compound  symmetry  case  theory  magnetization M [μB per atom]
copper chromium disulfide  R3m  (0001) biaxial strain, ε = -1%  DFT-LDA  0.74